Computed values

formula & space group & system & functional & remark & result \\
\hline
Al8Mo3 & C2/m & 0.2 at.% excess Al, cell with β = 101° & PBEsol + transition-state theory with r2SCAN vibrations & the same calculation in r2SCAN missed its lab check on diffusion in compounds; a lower path may exist & E$_{a}$ of the net-transport (non-tracer) diffusivity of Mo along b at 300 °C 3.96 eV; lg D of Mo parallel to b at 100 °C, mass-transport diffusivity rather than tracer diffusivity, D in cm² s⁻¹ -55.7; lg D of Mo parallel to b at 300 °C, mass-transport diffusivity rather than tracer diffusivity, D in cm² s⁻¹ -37.0; lg D of Mo parallel to b at 400 °C, mass-transport diffusivity rather than tracer diffusivity, D in cm² s⁻¹ -31.9 \\
amorphous In-Ga-Zn oxide (In:Ga:Zn = 10:1:1) & - & O atom (neighbours In at 2.07 Å (which has 5 O), In at 2.12 Å (5 O), In at 2.16 Å (5 O); 2.6 Å from the defect) at an O vacancy (charge +2; the missing O was bonded to 3 In and 1 Zn; nearest metals Zn at 2.3 Å, In at 2.3 Å, In at 2.4 Å, In at 2.7 Å and Zn at 3.1 Å), 1 eV broadening, energy scale calibrated to ZnO's measured peak & r2SCAN with half a core hole & not checked against measurements; a learned potential made the glass & O K-edge absorption intensity at the top of peak 1 of 2 (as a cross section) 1.30 Mb; peak absorption cross section at the oxygen K edge (2nd peak out of 2) 0.74 Mb \\
wurtzite zinc oxide & P6$_{3}$mc, hexagonal & Y on the Zn site ($\mathrm{Y_{Zn}}$), using elemental reference phases for the atomic chemical potentials & HSE06 & a hybrid suits this metal reservoir poorly; not checked against measurements & E$_{form}$ (E$_{F}$ at midgap) -4.86 eV; favored charge state for the Fermi level at the gap center 1 e; formation energy in the +1 charge state with the Fermi level at the valence band maximum -6.13 eV \\
homogeneous gas reaction in which MoO$_{2}$Br$_{2}$ and Zn(C$_{2}$H$_{5}$)$_{2}$ swap ligands to yield MoO$_{2}$(C$_{2}$H$_{5}$)Br and Zn(C$_{2}$H$_{5}$)Br & - & - & transition-state theory with Eckart tunneling on r2SCAN-D4//ωB97X-D3(BJ) & not checked against measurements & log10 of the bimolecular rate constant in cm³/(molecule·s) at 100 °C (high-pressure limit) -16.2; log10 of the bimolecular rate constant in cm³/(molecule·s) at 200 °C (high-pressure limit) -16.2; log10 of the bimolecular rate constant in cm³/(molecule·s) at 300 °C (high-pressure limit) -16.2; log10 of the bimolecular rate constant in cm³/(molecule·s) at 400 °C (high-pressure limit) -16.1 \\
otherwise clean Ge(001)-2×1, strained by −1.5% in its plane & - & reaction PH2* → PH* + H* (decomposition of an adsorbed fragment; the group's H moves to a surface Ge atom that is two bonds from its site, and its P atom bonds to a surface Ge atom that is two bonds from its site) at the two atoms of one dimer (Ge-PH2 and Ge-H), 2.48 nm² cell & HSE06-D3(BJ)//r2SCAN+rVV10 & not checked against measurements & ΔE to the best-site product found 0.03 eV \\
4H-SiC & P63mc & interstitial O, 4H polytype, charge -1, spin 1/2, about Cs symmetry, nucleus: Si with 4 C at 1.87 to 1.89 Å, 2.73 Å from the atom with the most spin, mean of 2 alike & r2SCAN on HSE06 geometries & this charge is never the stable one; probably depends on the cell's size; rough, as it's sensitive to the k-mesh; the isotropic part lacks core polarization & isotropic part of the ²⁹Si hyperfine tensor -17.0 MHz; axial component b of the ²⁹Si hyperfine tensor (A∥ = a + 2b) -1.62 MHz \\
SrSn & Cmcm & r2SCAN structure, axes c < a < b & PBEsol & - & G/A (ballistic) across (111) 0.250 ×10¹⁵ S/m² \\
the aqueous conversion of [VOF2(H2O)3] (distorted octahedral, doublet) to [VOF2(H2O)2] (trigonal bipyramidal, doublet) & - & balanced by liquid water & ωB97M-V/SMD//B3LYP-D4 with no outer waters & not checked against measurements & standard Gibbs energy difference (products − reactants) at 25 °C -7.9 kJ mol⁻¹ \\
amorphous phase of InGaZnO$_{4}$ (3 K/ps quench) & - & Ga atom (bonded to 4 O; 3.52 Å from the defect) at interstitial H (charge -1; as H on metal; nearest metals Ga at 1.6 Å, In at 2.1 Å, Zn at 2.6 Å, Zn at 3.2 Å and Zn at 3.3 Å) & r2SCAN & such values missed their lab check; a learned potential made the glass; usually not the lowest form at this charge; includes a lasting rearrangement of the glass & C_Q (e²qQ/h) of ⁷¹Ga 17.5 MHz; electric-field-gradient (EFG) asymmetry η 0.35 \\
OH-covered Cu$_{2}$O(100) (5.6 bridging OH per nm²), a model for native Cu oxide & - & reaction HfCl4 → HfCl3* + Cl* at a full inhibitor layer of butanethiol (bound by BuSH + OH* → C4H9S* + H2O; 5.6 per nm²), less one molecule per cell,, A = 1.43 nm² per cell & HSE06-D3(BJ)//r2SCAN+rVV10 & not checked against measurements; a product has no bond to the surface, and might desorb; a surface atom is drawn up, over an unknown barrier & reaction energy before product desorption, relative to the separated reactants -1.34 eV \\
dehydrated a-SiO$_{2}$ (1.4 free OH nm⁻², strained and exposed Si) & - & reaction O-H* + SiMe3(NMe2) → O-SiMe3* + HNMe2 (SiMe3(NMe2) = (dimethylamino)trimethylsilane), 1.45 nm² surface unit cell, gas-phase pressure of 10 Pa & transition-state theory on optB88-vdW//r2SCAN+rVV10 & r2SCAN+rVV10 missed its lab check on sticking probabilities; one patch of a glass that a learned potential made; the slab has a lower form; with estimated vibrations & log10 of the surface reaction rate constant relative to the adsorbed state, k in s⁻¹, T = 250 °C 2.5 \\
bare GaN(10-10) & - & etch step (*N)2(*NCl)GaCl → the surface without it + GaCl(g) (GaCl leaving; once the site has reacted with 1 Cl2), 0.99 nm² cell & r2SCAN+rVV10 & it's only for a move to another site; the saddle may be that of another motion & zero-point correction to the activation barrier -0.05 eV \\
the reaction Al(C2H5)2(acac)* → Al(C2H5)(acac)* + C2H5* on Al/Ni-terminated NiAl(110) & - & acac: acetylacetonate & RPBE//rev-vdW-DF2 & the reactant is unbound in this method, so this means little & activation energy from the adsorbed reactant 1.03 eV \\
the aqueous equilibrium [Mg(H2O)6]²⁺ + NO3⁻ ⇌ [Mg(NO3)(H2O)5]⁺ + H2O & - & ligand, in any protonation state: nitrate & PBE0-D3(BJ)/SMD//B3LYP-D4 with 12 explicit outer waters & the same calculation in ωB97M-V/SMD missed its lab check; the method's mean absolute error on like measurements is 2.2 log units & log K for binding at 25 °C 0.3 \\
hydroxylated m-HfO$_{2}$($\bar{1}$11) slab with 2.3 singly coordinated and 2.3 bridge-bonded OH groups per nm² of surface & - & surface Hf atom (bonded to 6 O, and to Cl of the adsorbate; 1.6 Å below the adsorbate-free surface's top heavy atom; one of 2 alike) beside the adsorbed product of the step O-H* + TiCl4 → O-TiCl3* + HCl, coverage = 0.76/nm2 & HSE06 ΔSCF on r2SCAN+rVV10 geometries & its lab check passed, but had no case like this; the product may have lower forms; less sure for a transition metal in a compound & hafnium 4f7/2 core-electron binding energy shift (ΔCEBE) from the same level in the substrate 0.25 eV \\
gas-phase ion-pair formation e⁻ + Ta(O)Me2 → Ta(O)Me⁺ + CH3⁻ + e⁻ & - & - & B2GP-PLYP-D3(BJ)//ωB97X-D3(BJ) & not checked against measurements & 0 K thermochemical limit for the reaction 10.58 eV \\
gas-phase formation of Hf(SiH$_{3}$)F$_{3}$ and HF from HfF$_{4}$ and SiH$_{4}$ by silylation & - & - & r2SCAN-D4//ωB97X-D3(BJ) & not checked against measurements; the saddle lies below the separated products & activation enthalpy at 298 K relative to the separated reactants on the singlet surface 183.6 kJ mol⁻¹ \\
cubic Ir (iridium) & Fm$\bar{3}$m, cubic & substitutional Ga (Ir site) at the 1/2⟨110⟩ dislocation of 60° character, slip vector 1/2⟨110⟩ on (111), line sense along ⟨110⟩, one defect per 8.1 Å of dislocation length & PBEsol & - & distance between Ga and its closest neighboring atom in the bulk 2.7 Å; net charge on the gallium atom from Löwdin population analysis, in the bulk -0.76 e \\
the gas-phase reaction Ru(cymene)(chd) → Ru(cymene) + chd & - & chd: 1,3-cyclohexadiene, cymene: p-cymene & CCSD(T)//PBE0-D3(BJ) & not checked against measurements & 298 K enthalpy of reaction 386.5 kJ mol⁻¹ \\
beta-silicon nitride & P6$_{3}$/m, hexagonal & Fe interstitial ($\mathrm{Fe_{i}}$), charge 0, spin 1, about S6 symmetry, nucleus: Si with 4 N at 1.73 to 1.74 Å, 3.46 Å from the atom with the most spin, mean of 6 alike & r2SCAN on HSE06 geometries & - & integrated spin magnetization in the atom's Voronoi volume -0.003 electrons \\
Si dangling bond back-bonded to three Si atoms near the SiO$_{2}$/Si(001) interface (model 3) & - & 0.8 Å into the Si from interface 2, total charge -1, reaction: Si-H + H in a bond of the channel → bare Si + H2 & HSE06 & one path at one site in one model; the bonds that change differ from those named; the products have a lower arrangement; this method missed its lab check & E$_{TS}$ − E$_{FS}$ 0.49 eV \\
cubic BAs & F-43m & interstitial H, charge -1, no free-carrier scattering, 1e20 defects/cm³ & PBEsol (partly with r2SCAN force constants) + T-matrix and Boltzmann transport & the same calculation in r2SCAN missed its lab check on dopants that give free carriers; from a small supercell, whose images affect the defect strongly & average inverse phonon lifetime due to defects at 1.5 THz 0.26 ns⁻¹; average inverse phonon lifetime due to defects at 2 THz 0.90 ns⁻¹; average inverse phonon lifetime due to defects at 3 THz 7.3 ns⁻¹; average inverse phonon lifetime due to defects at 4 THz 36 ns⁻¹; average inverse phonon lifetime due to defects at 6 THz 35 ns⁻¹; average inverse phonon lifetime due to defects at 8 THz 32 ns⁻¹ \\
H adatom on the Mo(321) surface with an initial H areal density of 10.8 nm⁻² & - & in-plane cell area 1.11 nm² & r2SCAN+rVV10//rev-vdW-DF2 & the same calculation in rev-vdW-DF2 missed its lab check on clean surfaces & formation energy referenced to gas-phase H$_{2}$ -0.48 eV; E$_{ads}$ − E$_{ads}$(clean surface), positive if weaker 0.41 eV \\
diamond cubic silicon & Fd$\bar{3}$m, cubic & Fe–H defect pair ($\mathrm{Fe_{i}}$–$\mathrm{H_{i}}$), charge +2, spin 3/2, about Cs symmetry, nucleus: Si with 4 Si at 2.36 to 2.41 Å and 1 Fe at 2.77 Å, 2.77 Å from the atom with the most spin, mean of 2 alike & DD-PBE0 on HSE06 geometries & the isotropic part lacks core polarization & isotropic part of the ²⁹Si hyperfine tensor -5.09 MHz; axial component b of the ²⁹Si hyperfine tensor (A∥ = a + 2b) -0.51 MHz \\